DFT results

At the DFT-HSE06 level, ordered Cd0.2Zn0.8S (space group R3m) shows a lattice parameter a of 3.891 Å, a c of 48.06 Å, a density of 4.223 g/cm³, an average nearest-neighbor distance of 2.363 Å, a minimum first-shell distance around Zn of 2.342 Å and a maximum first-shell Zn–neighbour separation r_max of 2.375 Å.